Q: What does DFT (PBEsol) give for the band of the bend of CH bonded to two C, Ir and Pt (mixed with the C-C stretch of CH bonded to two C and Pt; C-C stretch of CH2 bonded to C and Ir; the 3rd highest in wavenumber of 5 such; one mode per cell) at the reacting site after the step Pt(MeCp)Me3 → C9H15Pt* + H* (Pt(MeCp)Me3 dissociates at a C-H bond of the ring's methyl) on Ir(111) with no preadsorbed species (1.0 nm² cell) (remark: such values missed their lab check in r2SCAN+rVV10; the product may have lower forms)?
A: The harmonic frequency ω is 1170 1/cm.